{"compound": "encounter complex of IrCl3 and HN(CH3)2 in the gas-phase protolysis yielding Ir(N(CH3)2)Cl2 and HCl", "system": "triplet", "method": "PBE0-D3(BJ)//ωB97X-D3(BJ)", "remark": "not checked against measurements; strong spin-orbit coupling is left out", "enthalpy at 298 K relative to the separated reactants [kJ/mol]": -190.9}
{"compound": "a free-standing (001) film of 6 cation layers cut from antipolar orthorhombic (Pbca) ZrO2", "system": "indexed on a 10.1 × 5.3 × 5.1 Å cell, bare, doped with 1 Si for Zr per 53 Å² cell, dopants in the middle layers", "method": "r²SCAN+rVV10", "remark": "not checked against measurements", "mean effective coordination number of Si": 4.0, "mean bond length of Si [Å]": 1.659, "mean Bader charge of Si [e]": 3.20, "mean change in the bond vectors far from the dopants [Å]": 0.09}